{"compound": "LaPt3", "space_group": "Pm-3m, cubic", "system": "(211)-oriented surface", "method": "r2SCAN", "remark": "perhaps lowered by a distortion", "surface energy σ [J/m²]": 1.21}
{"compound": "CaLaFeWO6", "space_group": "P1, triclinic", "method": "r2SCAN+U+rVV10", "incompressibility [GPa]": 158}
{"compound": "LiNi6Si4", "space_group": "P-6m2, hexagonal", "system": "(20-21)-oriented surface", "method": "r2SCAN", "ΔE_ads of undissociated H2O at the r²SCAN level [eV]": -0.64}
{"compound": "Eu2MgGa3", "space_group": "Cm, monoclinic", "method": "r2SCAN", "maximum atomic magnetic moment μ_max [Bohr magnetons]": 6.87, "μ_0M [T]": 0.00, "Fermi-level spin polarization magnitude [%]": 0.00, "energy advantage of parallel spin alignment over the best alternative arrangement [meV per magnetic atom]": -14}
{"compound": "Bi2OTe2", "space_group": "P4/nmm, tetragonal", "method": "HSE06+D3", "magnetic moment per atom [μB per atom]": 0.00}
{"compound": "barium manganate(V)", "space_group": "R-3m, rhombohedral", "method": "r2SCAN+U", "magnetic moment per atom [μB per atom]": 0.00}
{"compound": "UCo4B", "space_group": "P6/mmm, hexagonal", "method": "r2SCAN", "maximum atomic magnetic moment μ_max [Bohr magnetons]": 2.23, "μ_0M [T]": 0.22, "Fermi-level spin polarization magnitude [%]": 61}
{"compound": "PbGeS2", "space_group": "P21/c, monoclinic", "method": "HSE06+D3", "volume per atom [Å³ per atom]": 23.4}
{"compound": "Dy3BiO3", "space_group": "C2/m", "system": "(100) surface", "method": "band alignment in G0W0 (on r2SCAN's bands)", "remark": "about 0.6 eV more on a face of like energy; 4f levels left out", "E_vac − E_VBM at the G0W0 level [eV]": 3.30, "G0W0 electron affinity [eV]": 2.24, "VBO relative to Si (G_0W_0, lowest-energy facet, positive for a VBM below that of Si) [eV]": -2.63, "lower of the G0W0 electron and hole injection barriers from silicon [eV]": -2.63}
{"compound": "BaAg2GeS4", "space_group": "I-42m, tetragonal", "measured": "band gap = 2.12 eV (tetragonal)", "method": "HSE06", "theoretical minimum direct energy gap [eV]": 2.17, "bandgap calculated with spin–orbit coupling (SOC) [eV]": 1.66}
{"compound": "ordered CaHf0.125Ti0.875TeO6", "space_group": "P312, trigonal", "method": "HSEsol", "density [g/cm³]": 4.80}
{"compound": "LaGe", "space_group": "Cmcm", "system": "(021) surface", "method": "r2SCAN+rVV10", "work function φ [eV]": 2.33}
{"compound": "NaNd(SO4)2", "space_group": "P-1, triclinic", "measured": "density = 3.88 g/cm³ (X-ray density)", "method": "r2SCAN", "density [g/cm³]": 3.89, "energy relative to competing phases [meV per atom]": -29}
{"compound": "Na2Zn2O3", "space_group": "P43212", "method": "r2SCAN", "STH level depth [eV]": 0.63, "STH binding energy [eV]": 0.199}
{"compound": "Ti2TcCo", "space_group": "Fm-3m", "method": "r2SCAN", "lowest E_f (antisite pair) [eV]": 0.22}
{"compound": "In3TeS3", "space_group": "I-43m", "system": "(100) surface", "method": "r2SCAN", "remark": "on (100), O next to In, H to S", "E_ads(dissociated H2O, adjacent fragments, r2SCAN) [eV]": 0.12}
{"compound": "perovskite TlCrO3", "system": "start: r²SCAN+U", "method": "G₀W₀@r2SCAN+U", "G0W0(r2SCAN+U) quasiparticle gap [eV]": 0.85, "G0W0/r2SCAN+U lowest spin-allowed direct bandgap [eV]": 0.97, "splitting between majority- and minority-spin CBMs (r²SCAN+U+G0W0) [eV]": 0.00, "quasiparticle spin splitting of the VB edge in r²SCAN+U-based G_0W_0 [eV]": 0.00}
{"compound": "Ce3As2S", "space_group": "Immm, orthorhombic", "method": "r2SCAN", "remark": "the magnetic order is undecided", "maximum atomic magnetic moment μ_max [Bohr magnetons]": 1.00, "μ_0M [T]": 0.00, "Fermi-level spin polarization magnitude [%]": 0.00, "energy advantage of parallel spin alignment over the best alternative arrangement [meV per magnetic atom]": -2}
{"compound": "CaSnSe2", "space_group": "P4/mmm, tetragonal", "method": "r2SCAN+rVV10", "incompressibility [GPa]": 55}
{"compound": "alpha-sodium metaaluminate", "system": "no spin", "method": "r2SCAN+rVV10", "theoretical minimum direct energy gap [eV]": 5.93}
{"compound": "Nb3Al2C", "space_group": "P4132, cubic", "method": "r2SCAN", "theoretical bandgap energy [eV]": 0.00}
{"compound": "Zr4ZnSi", "space_group": "P4/mcc", "system": "(310) surface", "method": "r2SCAN", "surface energy σ [J/m²]": 2.00}
{"compound": "FeNi7", "space_group": "P4/mmm", "method": "r2SCAN", "rigidity modulus [GPa]": 104, "tensile modulus [GPa]": 269}
{"compound": "Y3GaN2", "space_group": "P63/mmc, hexagonal", "method": "r2SCAN+rVV10", "incompressibility [GPa]": 115}
{"compound": "SrCu", "space_group": "P63/mmc, hexagonal", "system": "(0001)-oriented surface, sites: 1", "method": "RPA, on RPBE's structures", "E_ads(N) from the RPA [eV]": -0.02}
{"compound": "Sm2AlGe3", "space_group": "Pnma", "method": "r2SCAN", "incompressibility [GPa]": 77}
{"compound": "ScGeO", "space_group": "P4/nmm, tetragonal", "system": "(001)-oriented surface", "method": "r2SCAN", "surface energy σ [J/m²]": 1.06}
{"compound": "Zr3ZnN", "space_group": "Cmcm, orthorhombic", "system": "(130)-oriented surface", "method": "r2SCAN", "surface energy σ [J/m²]": 1.80}
{"compound": "Ta2GaC MAX phase", "space_group": "P63/mmc", "system": "no spin", "method": "r2SCAN", "formation enthalpy [eV per atom]": -0.57}
{"compound": "Sc4IrIn3", "space_group": "P4/mmm, tetragonal", "method": "PBEsol", "volume per atom [Å³ per atom]": 20.3}
{"compound": "Zr4AlN2", "space_group": "P63/mmc", "system": "(0001) surface", "method": "r2SCAN", "remark": "on (0001), next to Zr", "E_ads(dissociated H2O, adjacent fragments, r2SCAN) [eV]": -3.57}
{"compound": "In2HfI6", "space_group": "R-3", "method": "HSE06", "theoretical minimum direct energy gap [eV]": 2.56, "bandgap calculated with spin–orbit coupling (SOC) [eV]": 2.36}